DFT results

At the B3LYP-D4/C-PCM level, the first transition state in the aqueous cleavage of the Si-H bond of Si(SiH3)3-H (a cluster model of silicon) by water (helped by HF) (3 further explicit waters, etchant at 1 mol/L, associative path; at this point: Si-O forms and 2 H transfers) shows a Si-H distance (bond to the leaving group) of 1.839 Å, a magnitude of the imaginary frequency of 525 cm-1, a Si-O distance (forming bond) of 1.811 Å and an angle between the forming bond and the bond to the leaving group of 178 degrees.

At the B3LYP-D4/C-PCM level, the intermediate in the aqueous cleavage of the Si-H bond of Si(SiH3)3-H (a cluster model of silicon) by HF2⁻ (3 further explicit waters, etchant at 1 mol/L, associative path; at this point: adduct) shows a Si-H distance (bond to the leaving group) of 1.492 Å, a Si-F distance (new bond) of 1.927 Å and an angle between the new bond and the bond to the leaving group of 86 degrees.

At the B3LYP-D4/C-PCM level, the intermediate in the aqueous cleavage of the Si-H bond of SiH(GeH3)2-H (a cluster model of SiGe) by F⁻ (3 further explicit waters, etchant at 1 mol/L, associative path; at this point: adduct) shows a Si-H distance (bond to the leaving group) of 1.488 Å, a Si-F distance (new bond) of 1.905 Å and an angle between the new bond and the bond to the leaving group of 87 degrees.

At the ωB97X-D3(BJ) level, the vapor-phase conversion of RhCl(PF3) into RhH(SiH3)Cl(PF3) via SiH4 oxidative addition shows a Si-H distance (broken bond, in the product) of 2.55 Å, a Si-H Mayer bond order (broken bond, in the product) of 0.06, a Rh-Si distance (new bond in the product) of 2.28 Å, a Rh-Si Mayer bond order (new bond in the product) of 1.03, a Rh-H distance (new bond in the product) of 1.51 Å and a Rh-H Mayer bond order (new bond in the product) of 0.91.

At the ωB97X-D3(BJ) level, gaseous SiHFCl⁺ (singlet, cation of: chlorofluorosilyl radical) shows a Si-H distance of 1.459 Å, a Si-F distance of 1.539 Å, a Si-Cl distance of 1.930 Å, a Cl-Si-F angle of 119 degrees, a Cl-Si-H angle of 124 degrees and a F-Si-H angle of 117 degrees.

At the B3LYP-D4/C-PCM level, the third transition state in the aqueous cleavage of the Si-H bond of Si(OSiH3)2(SiH3)-H (a cluster model of silicon's native oxide) by HF2⁻ (3 further explicit waters, etchant at 1 mol/L, associative path; at this point: Si-H breaks and H transfer) shows a Si-H distance (bond to the leaving group) of 2.068 Å and a magnitude of the imaginary frequency of 313 cm-1.

According to ωB97X-D3(BJ), the gas-phase silylation TS for SiH2Cl2 + Si2Cl6 → SiHCl2SiCl3 + SiHCl3 (singlet pathway) has a Si-H distance (breaking bond) of 1.63 Å, a Si-H Mayer bond order (breaking bond) of 0.42, a Si-Si distance (breaking bond) of 2.79 Å, a Si-Si Mayer bond order (breaking bond) of 0.42, a Si-Si distance (forming bond) of 2.74 Å and a Si-Si Mayer bond order (forming bond) of 0.43.

According to ωB97X-D3(BJ), the complex of SiH2Cl2 with atomic oxygen that precedes the gas-phase abstraction yielding SiHCl2 and OH (in the S = 1 spin state) has a Si-H distance (bond that the reaction breaks) of 1.47 Å, a Si-H Mayer bond order (bond that the reaction breaks) of 0.94, a O-H distance (bond that the reaction forms) of 3.00 Å and a O-H Mayer bond order (bond that the reaction forms) of 0.00.

According to B3LYP-D4/C-PCM, the transition state in the aqueous oxidation of the Si-H bond of Si(GeH3)2(SiH3)-H (a cluster model of SiGe) by peracetic acid (3 further explicit waters, etchant at 1 mol/L, one-step oxidation; at this point: Si-O forms, H-O forms, Si-H breaks, O-O breaks and H transfer) has a Si-H distance (bond to the leaving group) of 1.593 Å, a magnitude of the imaginary frequency of 793 cm-1, a Si-O distance (forming bond) of 2.902 Å and an angle between the forming bond and the bond to the leaving group of 10 degrees.

According to ωB97X-D3(BJ), the transition state of the gas-phase ligand exchange SiHCl3 + Al(C2H5)3 → SiCl3CH2CH3 + AlH(C2H5)2 (singlet path) has a Si-H distance (breaking bond) of 1.59 Å, a Si-H Mayer bond order (breaking bond) of 0.54, a Al-C distance (breaking bond) of 2.11 Å, a Al-C Mayer bond order (breaking bond) of 0.49, a Si-C distance (forming bond) of 2.15 Å and a Si-C Mayer bond order (forming bond) of 0.64.

At the ωB97X-D3(BJ) level, gaseous SiH2(nBu)⁺ (singlet, cation of: butyldihydridosilicon) shows a Si-H distance (center to ligand) of 1.470 Å, a Si-C distance (center to ligand) of 1.841 Å, a smallest C-Si-H angle of 120 degrees, a largest C-Si-H angle of 121 degrees and a H-Si-H angle of 115 degrees.

At the ωB97X-D3(BJ) level, the SiH2Cl2 + HCl → SiHCl3 + H2 protolysis transition state in the gas phase (singlet pathway) shows a Si-H distance (breaking bond) of 1.67 Å, a Si-H Mayer bond order (breaking bond) of 0.46, a H-Cl distance (breaking bond) of 1.67 Å, a H-Cl Mayer bond order (breaking bond) of 0.30, a Si-Cl distance (forming bond) of 2.44 Å and a Si-Cl Mayer bond order (forming bond) of 0.65.